monoclinic HfO2 (P21/c), In on Hf's site next to Sc on Hf's site, charge -1, spin 1/2, about C1 symmetry; DD-PBE0 on HSE06 geometries (remark: a lower, rearranged state exists); total spin population on the Hf atoms: -0.01 electrons; total spin population on the In atoms: 0.00 electrons; total spin population on the O atoms: 1.02 electrons; total spin population on the Sc atoms: -0.01 electrons